With r2SCAN, we obtain for NiSi₂ (fluorite, C1), Σ11 (113)[11̄0] symmetric tilt GB, Mn on Si site (most compressed Si substitutional site, solute coverage 1/0.72 nm⁻²) (remark: not checked against measurements) a segregation energy relative to a substitutional site in bulk NiSi₂ (negative = favorable segregation) of 0.33 eV. Calculations on NiSi₂(111)/TiN(111) coincidence interface with Si and N terminations respectively, Cl on a Si site (solute on the most open Si site, one per 0.88 nm², 7:12 cell match, 10.9° rotation, TiN strain -2.8% and -2.8%) with r2SCAN (remark: not checked against measurements; an idealized interface, with no sites tried inside the TiN; the solute relaxes over 1 Å off that site) yield a segregation energy relative to a substitutional site in bulk NiSi₂ (negative = favorable segregation) of -1.65 eV.